We ran DFT-r2SCAN on substitutional As on the Ga site near the interface of HfO₂ on GaAs(110) (7.1 Å into GaAs from interface 2, lower (110) face of GaAs against HfO₂, site bonded to 4 As) (remark: one site in one model; shallow levels aren't counted) and found that its stable charge with the Fermi level at the VBM of GaAs is 2 e and its stable charge with the Fermi level at the CBM of GaAs is 0.00 e.